Computed values

According to harmonic transition-state theory on RPBE//rev-vdW-DF2, the surface reaction SiH₃Cl_ad → SiH₂Cl_ad + H_ad on Si-terminated Mo₃Si(110) in the presence of 7.4 coadsorbed Br per nm² (1.35 nm² cell) (remark: the layer rearranges into a higher form than its reference, and a lower one may exist; the reactant is unbound in this method, so this means little) has a base-10 logarithm of the forward reaction rate constant in s⁻¹ at 200 °C of -7.9, a base-10 logarithm of the forward reaction rate constant in s⁻¹ at 300 °C of -4.6 and a base-10 logarithm of the forward reaction rate constant in s⁻¹ at 400 °C of -2.2.
At the harmonic transition-state theory on RPBE//rev-vdW-DF2 level, CH₃NCH* → CH₂NCH* + H*, Al/Cu-terminated η2-CuAl(001), axes b < c < a (remark: the barrier may be too low, as DFT didn't follow the whole path) shows a base-10 logarithm of the forward reaction rate constant in s⁻¹ at 200 °C of -0.2, a base-10 logarithm of the forward reaction rate constant in s⁻¹ at 300 °C of 2.0, a base-10 logarithm of the forward reaction rate constant in s⁻¹ at 400 °C of 3.5 and a log10 of the backward rate constant in site⁻¹ s⁻¹ at 300 °C and unit coverages of 6.7.
According to harmonic transition-state theory on RPBE//rev-vdW-DF2, the reaction Ti(CH3)2Cp2* → Ti(cyclo[CCHCHCHCH])(CH3)2(Cp)* + H* on Si-terminated C54-TiSi2(111) precovered with 7.7 CH3 per nm² (1.82 nm² cell) (remark: the surface itself rearranges; may be too fast, as any rise to the separated fragments isn't counted; the reactant is unbound in this method, so this means little) has a base-10 logarithm of the forward reaction rate constant in s⁻¹ at 200 °C of -25.7, a base-10 logarithm of the forward reaction rate constant in s⁻¹ at 300 °C of -19.1 and a base-10 logarithm of the forward reaction rate constant in s⁻¹ at 400 °C of -14.4.
At the harmonic transition-state theory on RPBE//rev-vdW-DF2 level, the dissociation of adsorbed H₂O₂ into adsorbed OOH and H on Mo(110) at an EtCp precoverage of 2.3 nm⁻² (1.75 nm² cell) (remark: an adsorbed state may be short-lived; only an estimate, as no saddle converged; may be too fast, as any rise to the separated fragments isn't counted) shows a base-10 logarithm of the forward reaction rate constant in s⁻¹ at 200 °C of 11.1, a base-10 logarithm of the forward reaction rate constant in s⁻¹ at 300 °C of 11.4 and a base-10 logarithm of the forward reaction rate constant in s⁻¹ at 400 °C of 11.6.
According to harmonic transition-state theory on RPBE//rev-vdW-DF2, the reaction HfCpCl3* + H* → HfCl3* + CpH* on Hf/N-terminated HfN(100) (remark: the saddle is only one stage's, and another may be higher; DFT didn't follow the whole path) has a log10 of the forward rate constant in s⁻¹ at 200 °C, per site at unit coverages of -2.9, a log10 of the forward rate constant in s⁻¹ at 300 °C, per site at unit coverages of -0.1, a log10 of the forward rate constant in s⁻¹ at 400 °C, per site at unit coverages of 1.9 and a log10 of the backward rate constant in site⁻¹ s⁻¹ at 300 °C and unit coverages of 10.2.
At the harmonic transition-state theory on RPBE//rev-vdW-DF2 level, the reaction SiHCl3* → SiHCl2* + Cl* on Si-terminated ZrSi2(021) (axes c < a < b) (remark: the saddle is mainly another motion than the bond's breaking; the reactant is unbound in this method, so this means little) shows a base-10 logarithm of the forward reaction rate constant in s⁻¹ at 200 °C of 6.4, a base-10 logarithm of the forward reaction rate constant in s⁻¹ at 300 °C of 7.4 and a base-10 logarithm of the forward reaction rate constant in s⁻¹ at 400 °C of 8.1.
At the harmonic transition-state theory on rev-vdW-DF2 level, Al(CH₃)₂Cl(ads) → Al(CH₃)₂(ads) + Cl(ads) on Al-terminated Al₃Ta(110) at an Cl precoverage of 8.6 nm⁻² (1.4 nm² cell) (remark: this method missed its lab check on clean surfaces' barriers; the surface itself rearranges; an adsorbed state may be short-lived; the layer has a lower arrangement that the search missed; the layer rearranges into a higher form than its reference, and a lower one may exist; may include a further rebuilding of the surface; may be too fast, as any rise to the separated fragments isn't counted; the reactant is unbound in this method, so this means little) shows a base-10 logarithm of the forward reaction rate constant in s⁻¹ at 200 °C of 4.0, a base-10 logarithm of the forward reaction rate constant in s⁻¹ at 300 °C of 5.9 and a base-10 logarithm of the forward reaction rate constant in s⁻¹ at 400 °C of 7.1.
According to harmonic transition-state theory on RPBE//rev-vdW-DF2, the reaction Ru(CH2CHCHCH2)(PhEt)* → Ru(cyclo[C(CHCH3)CHCHCHCHCH])(CH2CHCHCH2)* + H* on Ru(0001) (PhEt: ethylbenzene) (remark: a bond is so stretched that an adsorbate may be little more than its pieces; the barrier may be far too high, as the path may not begin at the reactant's lowest pose) has a base-10 logarithm of the forward reaction rate constant in s⁻¹ at 200 °C of 3.9, a base-10 logarithm of the forward reaction rate constant in s⁻¹ at 300 °C of 5.4 and a base-10 logarithm of the forward reaction rate constant in s⁻¹ at 400 °C of 6.5.